Computed values

Within r2SCAN, monoclinic Ag2PO3F (C2/c) is found to have a square root of the per-axis mean-square displacement (MSD) of Ag at 0 K of 0.052 Å, a square root of the per-axis mean-square displacement (MSD) of P at 0 K of 0.048 Å, a square root of the per-axis mean-square displacement (MSD) of O at 0 K of 0.068 Å and a square root of the per-axis mean-square displacement (MSD) of F at 0 K of 0.073 Å.
orthorhombic Zn2Dy (Imma) was studied in r2SCAN, where its square root of the per-axis mean-square displacement (MSD) of Dy at 0 K equals 0.036 Å and its square root of the per-axis mean-square displacement (MSD) of Zn at 0 K equals 0.046 Å.
marcasite-type NiSe2 was studied in r2SCAN, where its square root of the per-axis mean-square displacement (MSD) of Ni at 0 K equals 0.045 Å and its square root of the per-axis mean-square displacement (MSD) of Se at 0 K equals 0.039 Å.
Sr5P8 (C2/m) was studied in r2SCAN+rVV10, where its square root of the per-axis mean-square displacement (MSD) of Sr at 0 K equals 0.045 Å and its square root of the per-axis mean-square displacement (MSD) of P at 0 K equals 0.051 Å.
triclinic YAsS4 (P-1) was studied in r2SCAN+rVV10, where its square root of the per-axis mean-square displacement (MSD) of Y at 0 K equals 0.044 Å, its square root of the per-axis mean-square displacement (MSD) of As at 0 K equals 0.043 Å and its square root of the per-axis mean-square displacement (MSD) of S at 0 K equals 0.057 Å.
monoclinic Al2SrBa2As4 (C2/m) was studied in r2SCAN+rVV10, where its square root of the per-axis mean-square displacement (MSD) of Ba at 0 K equals 0.042 Å, its square root of the per-axis mean-square displacement (MSD) of Sr at 0 K equals 0.042 Å, its square root of the per-axis mean-square displacement (MSD) of Al at 0 K equals 0.054 Å and its square root of the per-axis mean-square displacement (MSD) of As at 0 K equals 0.043 Å.
Within r2SCAN, tetragonal PtSrGe3 (I4mm) is found to have a square root of the per-axis mean-square displacement (MSD) of Sr at 0 K of 0.044 Å, a square root of the per-axis mean-square displacement (MSD) of Pt at 0 K of 0.032 Å and a square root of the per-axis mean-square displacement (MSD) of Ge at 0 K of 0.043 Å.
cubic TlNaCs2F6 (Fm-3m) was studied in r2SCAN, where its square root of the per-axis mean-square displacement (MSD) of Cs at 0 K equals 0.045 Å, its square root of the per-axis mean-square displacement (MSD) of Na at 0 K equals 0.064 Å, its square root of the per-axis mean-square displacement (MSD) of Tl at 0 K equals 0.033 Å and its square root of the per-axis mean-square displacement (MSD) of F at 0 K equals 0.074 Å.
Within r2SCAN, tetragonal Pt3CaP (P4/nmm) is found to have a square root of the per-axis mean-square displacement (MSD) of Ca at 0 K of 0.054 Å, a square root of the per-axis mean-square displacement (MSD) of Pt at 0 K of 0.033 Å and a square root of the per-axis mean-square displacement (MSD) of P at 0 K of 0.044 Å.
Within r2SCAN, tetragonal ZrHfBa2N4 (P4mm) is found to have a square root of the per-axis mean-square displacement (MSD) of Ba at 0 K of 0.039 Å, a square root of the per-axis mean-square displacement (MSD) of Hf at 0 K of 0.028 Å, a square root of the per-axis mean-square displacement (MSD) of Zr at 0 K of 0.032 Å and a square root of the per-axis mean-square displacement (MSD) of N at 0 K of 0.061 Å.
Within r2SCAN, rhombohedral Hf4C3 (R-3m) is found to have a square root of the per-axis mean-square displacement (MSD) of Hf at 0 K of 0.026 Å and a square root of the per-axis mean-square displacement (MSD) of C at 0 K of 0.051 Å.
monoclinic UCaBa2O6 (P2_1/c) was studied in r2SCAN, where its square root of the per-axis mean-square displacement (MSD) of Ba at 0 K equals 0.039 Å, its square root of the per-axis mean-square displacement (MSD) of Ca at 0 K equals 0.044 Å, its square root of the per-axis mean-square displacement (MSD) of U at 0 K equals 0.025 Å and its square root of the per-axis mean-square displacement (MSD) of O at 0 K equals 0.066 Å.
Within r2SCAN, tetragonal LaYAs2O8 (I-4) is found to have a square root of the per-axis mean-square displacement (MSD) of La at 0 K of 0.032 Å, a square root of the per-axis mean-square displacement (MSD) of Y at 0 K of 0.036 Å, a square root of the per-axis mean-square displacement (MSD) of As at 0 K of 0.033 Å and a square root of the per-axis mean-square displacement (MSD) of O at 0 K of 0.057 Å.
Within r2SCAN+rVV10, K2NaAlAs2 (Ibam) is found to have a square root of the per-axis mean-square displacement (MSD) of K at 0 K of 0.066 Å, a square root of the per-axis mean-square displacement (MSD) of Na at 0 K of 0.068 Å, a square root of the per-axis mean-square displacement (MSD) of Al at 0 K of 0.054 Å and a square root of the per-axis mean-square displacement (MSD) of As at 0 K of 0.046 Å.
AlB2-type MgB2 (P6/mmm) was studied in r2SCAN, where its square root of the per-axis mean-square displacement (MSD) of Mg at 0 K equals 0.051 Å and its square root of the per-axis mean-square displacement (MSD) of B at 0 K equals 0.054 Å.
monoclinic PdMgBi2O6 (P2_1/c) was studied in r2SCAN, where its square root of the per-axis mean-square displacement (MSD) of Bi at 0 K equals 0.031 Å, its square root of the per-axis mean-square displacement (MSD) of Mg at 0 K equals 0.050 Å, its square root of the per-axis mean-square displacement (MSD) of Pd at 0 K equals 0.029 Å and its square root of the per-axis mean-square displacement (MSD) of O at 0 K equals 0.057 Å.